Relaxed structures from a DFT study of these cases:
- B on Si's site with added H near the interface of SiO2 on Si(001) (model 3)
- B on Si's site near the interface of SiO2 on Si(001) (model 3)

They can include metastable forms and reference structures, such as a clean host or a free molecule. Learned potentials proposed many of the starting structures, and made any amorphous part.

A periodic cell (BH6O69Si132, net moment 1 μB), relaxed in HSE06:
208
Lattice="10.8886 0 0 0 10.8886 0 0.5359 0.1607 30.0152" pbc="T T T"
O 2.825 8.181 0.194
O 8.324 2.699 0.293
Si 1.672 7.089 0.64
Si 1.299 1.274 0.747
Si 4.421 4.114 0.656
Si 3.943 9.302 0.663
Si 7.256 1.554 0.807
Si 7.472 7.372 0.828
Si 9.162 9.104 0.792
Si 9.439 3.767 0.872
Si 2.841 5.41 1.89
Si 2.832 0.014 2.011
Si 8.334 5.506 2.026
Si 0.109 8.197 2.014
Si 5.586 8.202 1.991
Si 5.681 2.764 2.09
Si 8.309 10.845 2.145
Si 0.054 2.604 2.209
Si 1.499 4.08 3.346
Si 4.226 6.76 3.311
Si 4.234 1.374 3.356
Si 6.988 4.146 3.444
Si 9.727 6.784 3.416
Si 1.472 9.553 3.395
Si 6.851 9.559 3.446
Si 9.637 1.272 3.564
Si 2.864 2.73 4.72
Si 2.863 8.144 4.711
Si 8.289 8.16 4.732
Si 5.54 0.036 4.801
Si 8.297 2.732 4.831
Si 0.176 5.424 4.773
Si 5.568 5.465 4.764
Si 0.151 10.837 4.855
Si 1.511 1.371 6.113
Si 4.213 4.087 6.096
Si 9.686 4.099 6.149
Si 1.5 6.809 6.12
Si 6.936 6.817 6.118
Si 4.21 9.51 6.116
Si 9.638 9.491 6.145
Si 6.924 1.358 6.163
Si 0.143 2.711 7.491
Si 5.569 2.74 7.48
Si 2.867 5.45 7.475
Si 8.323 5.488 7.502
Si 10.974 8.118 7.51
Si 5.617 8.196 7.511
Si 8.273 10.84 7.525
Si 2.848 10.876 7.468
Si 4.224 1.349 8.796
Si 9.652 1.345 8.832
Si 1.489 4.097 8.818
Si 6.946 4.102 8.812
Si 4.232 6.817 8.826
Si 1.461 9.521 8.802
Si 9.511 6.939 8.952
Si 7.07 9.387 8.967
Si 10.98 5.471 10.141
B 8.291 8.148 10.12
Si 5.599 10.876 10.144
Si 2.874 2.721 10.167
Si 8.287 2.726 10.197
Si 5.647 5.5 10.192
Si 2.839 8.181 10.18
Si 10.964 10.819 10.197
Si 9.462 9.336 11.321
Si 7.113 6.974 11.352
Si 1.494 1.332 11.485
Si 6.87 1.387 11.536
Si 4.262 4.106 11.507
Si 9.672 4.102 11.526
Si 1.486 6.77 11.507
Si 4.194 9.591 11.507
Si 5.625 8.207 12.742
Si 8.225 10.786 12.74
Si 11.056 2.704 12.831
Si 8.303 5.511 12.842
Si 10.905 8.104 12.765
Si 2.911 5.448 12.867
Si 2.841 10.927 12.924
Si 5.554 2.778 12.966
Si 9.594 1.284 13.995
Si 4.305 6.895 14.141
Si 1.402 9.437 14.066
Si 1.557 4.053 14.189
Si 6.872 9.527 14.213
Si 6.966 4.193 14.272
Si 9.65 6.797 14.287
Si 4.186 1.414 14.353
Si 10.87 10.746 15.349
Si 8.368 2.67 15.435
Si 2.812 8.171 15.445
Si 11.091 5.391 15.537
Si 5.76 5.763 15.619
Si 8.234 8.188 15.606
Si 5.568 10.9 15.638
Si 3.028 2.977 15.732
O 1.033 0.862 16.1
Si 10.086 3.642 16.703
Si 4.205 4.637 16.829
Si 1.78 6.567 16.828
Si 3.988 9.62 16.84
Si 7.254 1.168 16.86
Si 9.373 9.758 16.853
Si 0.794 2.014 17.21
O 2.308 2.61 17.212
Si 6.897 7.133 17.235
O 3.002 5.622 17.375
O 8.336 10.928 17.372
H 3.072 10.548 17.558
O 5.004 4.029 18.11
H 9.642 4.03 18.053
O 1.05 7.228 18.124
O 6.747 2.029 18.151
O 9.966 9.001 18.183
Si 5.355 8.536 18.357
O 11.167 1.273 18.549
Si 6.299 3.418 18.843
O 7.541 4.467 18.888
O 9.55 6.449 18.919
Si 10.605 7.689 18.896
Si 7.979 6.028 19.111
O 5.957 9.822 19.208
O 4.758 7.522 19.513
Si 10.907 1.252 20.136
O 5.831 3.11 20.342
O 11.05 8.137 20.385
O 9.323 1.188 20.519
O 4.659 0.784 20.74
O 0.662 2.601 20.71
O 7.731 6.311 20.708
Si 5.643 10.397 20.694
O 0.689 10.777 20.713
O 3.254 2.955 21.013
Si 4.569 7.666 21.12
Si 4.718 2.333 21.206
Si 10.929 9.431 21.343
O 7.034 10.878 21.332
O 1.597 4.954 21.438
O 3.053 7.245 21.482
O 4.916 9.201 21.519
Si 8.588 0.23 21.61
Si 1.789 3.336 21.588
O 9.347 9.692 21.591
O 5.542 6.699 21.963
Si 7.028 6.109 22.159
Si 2.342 6.073 22.334
O 6.972 4.555 22.628
O 5.227 2.508 22.734
O 0.771 9.158 22.747
O 8.737 0.893 23.067
O 1.552 2.807 23.091
O 3.481 5.256 23.14
O 1.357 6.713 23.435
O 7.749 6.94 23.353
Si 6.205 3.483 23.579
H 1.989 3.233 23.832
Si 0.671 8.082 23.941
O 10.035 7.755 24.277
O 7.22 2.548 24.414
Si 8.093 1.191 24.506
O 5.331 4.311 24.662
Si 3.931 5.101 24.67
Si 8.597 7.216 24.703
O 7.178 10.808 24.965
O 2.747 4.211 25.341
O 1.377 8.668 25.252
O 4.086 6.547 25.353
O 9.324 1.444 25.522
O 8.748 5.824 25.535
O 7.947 8.361 25.657
O 5.438 8.82 25.769
Si 6.883 9.549 25.948
H 2.851 10.608 25.918
O 0.769 2.679 26.192
Si 2.145 9.436 26.444
Si 4.543 7.643 26.451
Si 2.044 3.559 26.641
Si 10.159 2.228 26.652
O 9.365 3.607 26.995
Si 8.985 5.188 27.004
O 3.228 8.37 27.056
O 3.14 2.617 27.359
O 5.324 4.135 27.448
O 6.932 10.165 27.456
O 1.635 4.758 27.631
O 5.389 6.818 27.572
O 1.08 9.934 27.561
O 10.199 6.014 27.72
O 5.382 1.432 27.79
O 7.616 5.375 27.838
O 10.342 1.168 27.873
Si 4.587 2.813 28.043
Si 6.037 5.437 28.123
Si 6.163 0.213 28.529
Si 0.584 5.511 28.593
Si 11.029 10.761 28.584
O 9.936 9.746 29.234
O 1.388 6.7 29.335
O 5.114 10.175 29.346
H 7.73 7.284 29.412
O 7.222 0.907 29.525
O 4.424 3.123 29.625
O 10.902 4.447 29.655
O 5.791 5.345 29.731
H 2.403 2.395 29.817
O 0.987 0.36 29.866

A periodic cell (BH7O69Si132, charge -2), relaxed in r2SCAN:
209
Lattice="10.8886 0 0 0 10.8886 0 0.5359 0.1607 30.0152" pbc="T T T"
O 2.815 8.192 0.151
O 8.324 2.701 0.253
Si 1.665 7.1 0.632
Si 3.942 9.306 0.65
Si 1.294 1.291 0.749
Si 4.414 4.11 0.67
Si 7.255 1.562 0.804
Si 7.458 7.38 0.821
Si 9.149 9.102 0.794
Si 9.428 3.78 0.857
Si 2.829 5.415 1.878
Si 2.843 0.03 1.986
Si 8.34 5.522 2.019
Si 0.101 8.191 2.005
Si 5.582 8.221 1.991
Si 5.689 2.773 2.091
Si 8.291 10.846 2.136
Si 10.926 2.619 2.196
Si 1.491 4.084 3.342
Si 4.227 6.766 3.31
Si 4.233 1.384 3.352
Si 9.704 6.816 3.439
Si 1.478 9.556 3.365
Si 9.625 1.276 3.549
Si 6.995 4.16 3.45
Si 6.871 9.546 3.472
Si 2.873 2.75 4.715
Si 2.853 8.146 4.703
Si 5.531 0.032 4.787
Si 8.29 2.731 4.833
Si 0.159 5.425 4.758
Si 5.588 5.492 4.77
Si 8.381 8.267 4.809
Si 0.186 10.872 4.796
Si 1.519 1.387 6.097
Si 4.224 4.109 6.099
Si 1.5 6.782 6.117
Si 6.971 6.862 6.103
Si 4.204 9.512 6.121
Si 6.881 1.372 6.165
Si 9.679 4.102 6.158
Si 9.834 9.698 6.365
H 10.757 10.633 7.404
Si 11.02 2.7 7.479
Si 5.548 2.751 7.482
Si 2.866 5.445 7.472
Si 8.306 5.493 7.494
Si 11.005 8.055 7.531
Si 5.611 8.191 7.502
Si 2.826 10.872 7.456
Si 8.193 10.88 7.548
Si 4.21 1.339 8.799
Si 9.639 1.335 8.832
Si 1.475 4.089 8.818
Si 6.941 4.102 8.824
Si 4.228 6.817 8.836
Si 1.447 9.512 8.803
Si 9.508 6.916 8.967
Si 7.04 9.389 8.983
B 8.284 8.15 10.12
Si 2.859 2.713 10.168
Si 8.293 2.736 10.197
Si 5.638 5.497 10.189
Si 10.974 5.461 10.153
Si 2.845 8.191 10.18
Si 10.954 10.815 10.189
Si 5.582 10.877 10.156
Si 9.461 9.335 11.334
Si 7.109 6.969 11.364
Si 1.481 1.323 11.503
Si 6.872 1.389 11.54
Si 4.254 4.098 11.516
Si 1.492 6.769 11.509
Si 4.193 9.585 11.536
Si 9.672 4.096 11.554
Si 8.22 10.79 12.745
Si 10.905 8.094 12.765
Si 5.629 8.208 12.756
Si 11.052 2.698 12.851
Si 2.904 5.445 12.872
Si 8.305 5.511 12.855
Si 2.833 10.923 12.939
Si 5.553 2.772 12.967
Si 9.591 1.272 14.023
Si 1.393 9.426 14.08
Si 1.56 4.049 14.213
Si 4.305 6.89 14.152
Si 6.879 9.527 14.23
Si 6.969 4.183 14.285
Si 9.659 6.792 14.303
Si 4.187 1.413 14.369
Si 10.874 10.737 15.368
Si 8.363 2.665 15.464
Si 2.806 8.164 15.457
Si 11.089 5.387 15.569
Si 5.759 5.751 15.628
Si 8.257 8.197 15.621
Si 3.038 2.976 15.75
Si 5.57 10.899 15.657
O 1.056 0.854 16.108
Si 10.089 3.63 16.737
Si 4.208 4.637 16.85
Si 7.254 1.16 16.889
Si 1.784 6.564 16.851
Si 3.982 9.615 16.853
Si 9.384 9.762 16.888
Si 0.806 2.005 17.215
O 2.32 2.605 17.246
Si 6.904 7.133 17.232
O 3.006 5.621 17.42
O 8.339 10.926 17.428
H 3.078 10.529 17.61
H 9.668 3.991 18.106
O 6.744 2.01 18.2
O 4.994 4.027 18.151
O 1.065 7.231 18.165
O 9.965 9.011 18.243
Si 5.359 8.524 18.351
O 11.191 1.234 18.555
Si 6.298 3.413 18.864
O 7.542 4.462 18.919
O 9.556 6.437 18.942
Si 10.608 7.682 18.921
Si 7.972 6.033 19.109
O 5.968 9.804 19.228
O 4.754 7.51 19.519
Si 10.907 1.224 20.132
O 5.838 3.11 20.376
O 11.043 8.107 20.43
O 9.317 1.156 20.501
O 0.649 2.577 20.724
O 7.721 6.326 20.716
Si 5.643 10.381 20.706
O 0.689 10.757 20.74
O 4.661 0.773 20.763
O 3.25 2.937 21.025
Si 4.557 7.653 21.12
Si 4.72 2.326 21.224
O 1.588 4.941 21.422
Si 10.929 9.412 21.373
O 7.03 10.863 21.364
O 3.034 7.245 21.487
O 4.913 9.185 21.537
Si 8.588 0.224 21.618
Si 1.78 3.322 21.589
O 9.348 9.683 21.639
O 5.511 6.665 21.969
Si 7.011 6.104 22.157
Si 2.331 6.057 22.327
O 6.985 4.544 22.629
O 5.218 2.505 22.761
O 0.786 9.145 22.777
O 8.744 0.933 23.055
O 1.541 2.812 23.102
O 3.475 5.235 23.127
O 1.343 6.679 23.438
O 7.705 6.95 23.359
Si 6.209 3.486 23.591
H 1.994 3.236 23.839
Si 0.662 8.05 23.954
O 10.014 7.732 24.25
O 7.219 2.552 24.438
Si 8.099 1.193 24.505
O 5.342 4.339 24.662
Si 3.927 5.107 24.664
Si 8.576 7.204 24.701
O 7.188 10.793 24.93
O 2.751 4.204 25.331
O 4.063 6.565 25.33
O 1.355 8.605 25.284
O 9.333 1.43 25.52
O 8.723 5.802 25.514
O 7.951 8.355 25.665
O 5.438 8.825 25.747
Si 6.886 9.55 25.941
H 2.822 10.576 25.871
O 0.768 2.681 26.181
Si 4.545 7.648 26.442
Si 2.132 9.419 26.45
Si 2.046 3.559 26.642
Si 10.161 2.224 26.658
O 9.355 3.601 26.977
Si 8.98 5.184 26.996
O 3.236 8.376 27.06
O 3.139 2.609 27.347
O 5.31 4.138 27.428
O 6.947 10.18 27.434
O 5.401 6.816 27.543
O 1.642 4.774 27.611
O 1.071 9.941 27.552
O 10.206 6.023 27.671
O 5.382 1.428 27.75
O 7.613 5.365 27.828
O 10.343 1.172 27.877
Si 4.588 2.806 28.039
Si 6.031 5.432 28.123
Si 6.162 0.217 28.519
Si 0.581 5.525 28.579
Si 11.023 10.759 28.598
O 9.923 9.744 29.218
O 1.382 6.722 29.302
O 5.11 10.159 29.301
H 7.712 7.304 29.398
O 7.218 0.927 29.5
O 4.439 3.107 29.617
O 10.879 4.445 29.606
O 5.776 5.345 29.719
H 2.359 2.412 29.789
O 0.996 0.354 29.862

A periodic cell (BH7O69Si132, charge -2), relaxed in r2SCAN:
209
Lattice="10.8886 0 0 0 10.8886 0 0.5359 0.1607 30.0152" pbc="T T T"
O 2.811 8.192 0.15
O 8.32 2.702 0.248
Si 1.66 7.102 0.632
Si 3.933 9.31 0.648
Si 4.407 4.11 0.667
Si 1.294 1.294 0.752
Si 7.252 1.562 0.799
Si 7.456 7.384 0.808
Si 9.147 9.107 0.788
Si 9.429 3.773 0.853
Si 2.82 5.413 1.876
Si 2.839 0.031 1.994
Si 8.328 5.516 1.998
Si 0.101 8.206 2.003
Si 5.572 8.212 1.977
Si 5.681 2.766 2.083
Si 8.3 10.855 2.136
Si 10.923 2.618 2.204
Si 4.217 6.762 3.304
Si 4.232 1.383 3.363
Si 1.484 4.088 3.352
Si 6.989 4.153 3.431
Si 9.712 6.795 3.41
Si 1.47 9.568 3.38
Si 6.843 9.566 3.444
Si 9.632 1.275 3.568
Si 2.855 2.739 4.723
Si 5.571 5.467 4.748
Si 2.85 8.153 4.694
Si 8.277 8.169 4.729
Si 5.536 0.041 4.808
Si 8.293 2.744 4.821
Si 0.161 5.437 4.775
Si 0.146 10.833 4.846
Si 1.501 1.375 6.117
Si 4.21 4.098 6.1
Si 1.498 6.82 6.128
Si 6.927 6.826 6.121
Si 4.179 9.523 6.12
Si 6.911 1.391 6.169
Si 9.676 4.103 6.163
Si 9.627 9.494 6.155
Si 0.144 2.721 7.491
Si 5.548 2.75 7.488
Si 2.859 5.454 7.473
Si 8.309 5.496 7.498
Si 10.971 8.131 7.507
Si 5.565 8.181 7.478
Si 2.839 10.898 7.474
Si 8.29 10.896 7.495
H 8.169 8.286 7.672
Si 4.239 1.336 8.828
Si 9.651 1.367 8.848
Si 1.495 4.094 8.832
Si 6.947 4.101 8.822
Si 4.215 6.82 8.839
Si 7.253 9.206 8.776
Si 1.466 9.521 8.812
Si 9.496 6.953 8.942
Si 10.98 5.471 10.125
Si 5.664 10.819 10.063
Si 2.879 2.718 10.166
Si 8.282 2.731 10.209
Si 5.646 5.507 10.19
B 8.32 8.12 10.187
Si 2.843 8.193 10.191
Si 10.961 10.822 10.194
Si 7.115 6.968 11.388
Si 9.47 9.337 11.355
Si 1.497 1.331 11.499
Si 6.849 1.361 11.514
Si 4.267 4.105 11.518
Si 9.683 4.101 11.537
Si 1.486 6.766 11.508
Si 4.228 9.616 11.491
Si 5.621 8.218 12.746
Si 8.22 10.801 12.743
Si 11.056 2.703 12.842
Si 10.92 8.101 12.775
Si 2.912 5.452 12.869
Si 8.311 5.5 12.858
Si 2.855 10.918 12.92
Si 5.57 2.769 12.958
Si 9.595 1.28 14.019
Si 1.413 9.432 14.078
Si 1.566 4.053 14.205
Si 4.309 6.899 14.151
Si 6.881 9.529 14.222
Si 6.975 4.177 14.287
Si 9.664 6.791 14.3
Si 4.198 1.415 14.357
Si 10.881 10.74 15.358
Si 8.372 2.667 15.469
Si 2.815 8.17 15.463
Si 11.099 5.39 15.564
Si 5.769 5.756 15.621
Si 8.26 8.198 15.614
Si 3.047 2.977 15.738
Si 5.578 10.903 15.652
O 1.06 0.857 16.104
Si 10.099 3.635 16.736
Si 4.218 4.638 16.84
Si 1.794 6.565 16.849
Si 7.264 1.159 16.888
Si 3.993 9.622 16.854
Si 9.393 9.761 16.879
Si 0.815 2.01 17.21
O 2.33 2.607 17.236
Si 6.91 7.136 17.231
O 3.017 5.62 17.414
O 8.347 10.922 17.426
H 3.09 10.537 17.611
O 5.006 4.025 18.14
H 9.684 3.998 18.107
O 6.755 2.008 18.202
O 1.074 7.224 18.167
O 9.977 9.008 18.232
Si 5.37 8.531 18.351
O 11.199 1.241 18.553
Si 6.307 3.413 18.858
O 7.551 4.463 18.916
O 9.562 6.438 18.943
Si 10.616 7.681 18.916
Si 7.978 6.035 19.104
O 5.98 9.809 19.231
O 4.764 7.517 19.521
Si 10.911 1.231 20.128
O 5.844 3.117 20.371
O 11.05 8.11 20.425
O 9.321 1.166 20.501
O 0.652 2.584 20.722
O 7.723 6.329 20.712
Si 5.646 10.39 20.704
O 0.689 10.763 20.738
O 4.661 0.781 20.754
O 3.254 2.949 21.015
Si 4.564 7.662 21.12
Si 4.722 2.333 21.214
O 1.59 4.949 21.424
Si 10.927 9.416 21.364
O 7.028 10.881 21.369
O 3.041 7.251 21.488
O 4.915 9.196 21.537
Si 8.59 0.228 21.613
Si 1.785 3.329 21.584
O 9.344 9.684 21.621
O 5.518 6.68 21.976
Si 7.017 6.11 22.154
Si 2.337 6.064 22.326
O 6.984 4.55 22.626
O 5.217 2.51 22.754
O 0.774 9.152 22.774
O 8.756 0.921 23.059
O 1.551 2.815 23.098
O 3.479 5.239 23.126
O 1.351 6.69 23.439
O 7.721 6.95 23.355
Si 6.21 3.488 23.584
H 2.006 3.24 23.832
Si 0.666 8.059 23.953
O 10.024 7.732 24.268
O 7.224 2.552 24.424
Si 8.101 1.193 24.501
O 5.344 4.336 24.661
Si 3.931 5.107 24.662
Si 8.581 7.205 24.702
O 7.186 10.798 24.933
O 2.754 4.206 25.331
O 4.069 6.564 25.333
O 1.365 8.625 25.277
O 9.331 1.433 25.522
O 8.721 5.804 25.52
O 7.948 8.356 25.662
O 5.435 8.827 25.745
Si 6.884 9.551 25.938
H 2.835 10.588 25.885
O 0.765 2.688 26.177
Si 4.545 7.65 26.441
Si 2.138 9.427 26.451
Si 2.045 3.563 26.638
Si 10.16 2.227 26.656
O 9.352 3.601 26.982
Si 8.975 5.184 27
O 3.236 8.376 27.06
O 3.135 2.608 27.345
O 5.304 4.143 27.427
O 6.941 10.176 27.435
O 5.402 6.822 27.546
O 1.642 4.778 27.609
O 1.077 9.945 27.555
O 10.2 6.019 27.681
O 5.386 1.433 27.751
O 7.609 5.362 27.834
O 10.348 1.176 27.877
Si 4.585 2.809 28.036
Si 6.027 5.435 28.123
Si 6.16 0.217 28.517
Si 0.58 5.522 28.58
Si 11.026 10.764 28.597
O 9.923 9.749 29.214
O 1.373 6.724 29.306
O 5.1 10.169 29.303
H 7.709 7.315 29.384
O 7.222 0.915 29.5
O 4.432 3.109 29.614
O 10.891 4.436 29.61
O 5.77 5.347 29.721
H 2.357 2.414 29.79
O 0.993 0.357 29.867

A periodic cell (BH7O69Si132, charge -2), relaxed in r2SCAN:
209
Lattice="10.8886 0 0 0 10.8886 0 0.5359 0.1607 30.0152" pbc="T T T"
O 2.807 8.203 0.151
O 8.308 2.718 0.251
Si 1.653 7.117 0.638
Si 1.285 1.302 0.75
Si 4.397 4.121 0.671
Si 3.924 9.32 0.657
Si 7.244 1.578 0.809
Si 7.45 7.396 0.813
Si 9.137 9.12 0.783
Si 9.42 3.783 0.865
Si 2.813 5.427 1.878
Si 2.817 0.039 1.994
Si 8.32 5.529 2.006
Si 0.091 8.235 1.993
Si 5.566 8.226 1.981
Si 5.67 2.785 2.09
Si 8.29 10.863 2.135
Si 10.917 2.624 2.202
Si 4.2 1.405 3.347
Si 1.474 4.101 3.342
Si 4.204 6.782 3.31
Si 6.977 4.173 3.441
Si 9.703 6.832 3.4
Si 1.457 9.579 3.396
Si 6.828 9.586 3.446
Si 9.611 1.295 3.564
Si 2.839 2.758 4.71
Si 0.15 5.468 4.74
Si 2.845 8.166 4.705
Si 8.268 8.191 4.721
Si 5.503 0.06 4.779
Si 8.276 2.759 4.813
Si 5.551 5.486 4.757
Si 0.134 10.862 4.847
Si 1.503 1.386 6.117
Si 6.893 1.379 6.138
Si 4.196 4.101 6.1
Si 9.669 4.139 6.116
Si 1.49 6.819 6.121
Si 6.927 6.841 6.119
Si 4.201 9.521 6.122
Si 9.633 9.503 6.149
Si 0.145 2.791 7.422
Si 5.557 2.756 7.467
Si 2.857 5.459 7.47
Si 8.309 5.501 7.485
Si 10.963 8.127 7.498
Si 5.612 8.211 7.506
Si 8.204 10.838 7.463
Si 2.838 10.89 7.46
Si 9.379 1.629 8.58
Si 4.226 1.351 8.797
Si 1.49 4.098 8.831
Si 6.921 4.13 8.806
Si 4.238 6.816 8.836
Si 1.516 9.465 8.791
Si 9.511 6.937 8.952
Si 7.071 9.391 8.981
H 10.337 0.697 9.514
Si 10.981 5.47 10.138
B 8.295 8.144 10.114
Si 5.599 10.876 10.14
Si 2.876 2.713 10.159
Si 8.228 2.796 10.202
Si 5.635 5.507 10.18
Si 2.861 8.162 10.179
Si 0.316 10.556 10.42
Si 7.122 6.962 11.363
Si 9.465 9.271 11.379
Si 1.562 1.315 11.548
Si 6.88 1.379 11.541
Si 4.27 4.092 11.512
Si 9.692 4.089 11.537
Si 1.499 6.759 11.512
Si 4.206 9.58 11.52
Si 5.643 8.201 12.742
Si 8.239 10.785 12.736
Si 11.067 2.686 12.831
Si 8.324 5.5 12.846
Si 10.921 8.067 12.791
Si 2.917 5.43 12.862
Si 5.568 2.768 12.964
Si 2.884 10.909 12.966
Si 9.617 1.258 14.014
Si 4.32 6.878 14.143
Si 1.422 9.408 14.08
Si 1.579 4.03 14.202
Si 6.9 9.514 14.22
Si 6.994 4.17 14.278
Si 9.679 6.759 14.321
Si 4.229 1.404 14.385
Si 10.9 10.718 15.359
Si 8.387 2.647 15.454
Si 2.826 8.145 15.457
Si 11.111 5.355 15.573
Si 5.78 5.741 15.615
Si 8.272 8.181 15.615
Si 3.058 2.963 15.744
Si 5.608 10.884 15.661
O 1.076 0.839 16.102
Si 10.108 3.603 16.739
Si 4.231 4.624 16.837
Si 4.005 9.604 16.842
Si 7.289 1.143 16.889
Si 1.806 6.543 16.851
Si 9.41 9.743 16.877
Si 0.828 1.986 17.214
O 2.34 2.591 17.239
Si 6.918 7.122 17.228
O 3.035 5.607 17.42
O 8.379 10.914 17.428
H 3.102 10.524 17.591
O 5.024 4.009 18.133
H 9.681 3.968 18.105
O 6.781 1.999 18.198
O 1.086 7.205 18.168
O 9.993 8.992 18.23
Si 5.374 8.517 18.347
O 0.332 1.214 18.557
Si 6.325 3.401 18.856
O 7.565 4.455 18.919
O 9.573 6.425 18.945
Si 10.63 7.666 18.918
Si 7.988 6.027 19.107
O 5.981 9.799 19.223
O 4.763 7.508 19.518
Si 10.925 1.217 20.131
O 5.858 3.104 20.367
O 11.061 8.1 20.426
O 9.334 1.154 20.5
O 0.665 2.574 20.719
O 7.728 6.327 20.712
Si 5.651 10.382 20.697
O 0.701 10.752 20.746
O 4.669 0.775 20.75
O 3.264 2.947 21.006
Si 4.563 7.657 21.117
Si 4.731 2.328 21.21
O 1.596 4.942 21.423
Si 10.936 9.404 21.369
O 7.037 10.867 21.356
O 3.04 7.248 21.488
O 4.916 9.191 21.53
Si 8.597 0.218 21.61
Si 1.797 3.323 21.58
O 9.352 9.674 21.621
O 5.519 6.676 21.971
Si 7.019 6.111 22.154
Si 2.337 6.06 22.327
O 6.986 4.552 22.626
O 5.221 2.51 22.75
O 0.779 9.142 22.779
O 8.751 0.916 23.054
O 1.568 2.806 23.093
O 3.482 5.24 23.128
O 1.347 6.68 23.439
O 7.718 6.955 23.355
Si 6.21 3.49 23.583
H 2.011 3.236 23.832
Si 0.665 8.049 23.959
O 10.021 7.729 24.271
O 7.225 2.554 24.421
Si 8.102 1.195 24.499
O 5.343 4.336 24.661
Si 3.933 5.112 24.665
Si 8.575 7.21 24.706
O 7.186 10.804 24.939
O 2.751 4.219 25.336
O 4.074 6.571 25.332
O 1.363 8.613 25.283
O 9.335 1.441 25.513
O 8.709 5.811 25.524
O 7.946 8.364 25.665
O 5.433 8.836 25.749
Si 6.882 9.56 25.947
H 2.825 10.585 25.882
O 0.763 2.701 26.173
Si 4.545 7.656 26.444
Si 2.132 9.425 26.454
Si 2.04 3.575 26.642
Si 10.159 2.237 26.65
O 9.348 3.608 26.979
Si 8.97 5.19 27.004
O 3.234 8.379 27.064
O 3.129 2.618 27.348
O 5.298 4.151 27.431
O 6.933 10.186 27.443
O 5.403 6.829 27.547
O 1.634 4.785 27.618
O 1.068 9.947 27.554
O 10.195 6.028 27.682
O 5.377 1.442 27.754
O 7.606 5.365 27.842
O 10.345 1.186 27.869
Si 4.578 2.818 28.04
Si 6.023 5.442 28.129
Si 6.152 0.229 28.526
Si 0.572 5.533 28.588
Si 11.017 10.773 28.593
O 9.906 9.767 29.209
O 1.367 6.734 29.312
O 5.092 10.184 29.315
H 7.693 7.318 29.392
O 7.209 0.935 29.509
O 4.424 3.119 29.618
O 10.877 4.453 29.62
O 5.761 5.356 29.725
H 2.351 2.425 29.794
O 0.983 0.369 29.861
